r²SCAN run on (010)-oriented Sn2Au3Mg8 surface (Cmmm, No. 65), 13.7 Å slab finished: density of states within about 0.2 eV of the Fermi level = 0.477 states/eV per atom
HSE run on (100)-oriented Mo2V7 surface (C2/m, No. 12), 13.5 Å slab finished: density of states within about 0.2 eV of the Fermi level = 0.802 states/eV per atom
r²SCAN+D3(BJ) run on corundum-type indium sesquioxide (R-3c, No. 167), P incorporated on the O sublattice, sublattice concentration 1/18 (remark: doubtful) finished: calculated widest gap near the Fermi level = 0.338 eV; vs observed: undoped In2O3 (corundum type, R-3c): band gap = 3.0 eV (approximate)
GGA-PBEsol run on GaIn3PSb3 (P1, No. 1), Si incorporated on the P sublattice, sublattice concentration 1/4 (remark: doubtful) finished: substitution energy = 1.1 eV
r²SCAN run on RhIrTiMg (F-43m, No. 216), Ag incorporated on the Rh sublattice, sublattice concentration 1/8 finished: density of states within about 0.4 eV of the Fermi level = 0.337 states/eV per atom
BEEF-vdW run on (101)-oriented Sc6C2Bi3 surface (I4/mmm, No. 139), 13.0 Å slab finished: work function = 3.5 eV
GGA-PBEsol run on Y2SrTe4 (P2/m, No. 10), neutral Y vacancy (site 1 of 2), pure-element reservoirs, 28-atom supercell finished: defect formation energy = 5.9 eV
GGA-PBEsol run on Pd2BaP2 (Cmme, No. 67), Co incorporated on the Pd sublattice (4-fold site), sublattice concentration 1/12 finished: substitution energy = 0.6 eV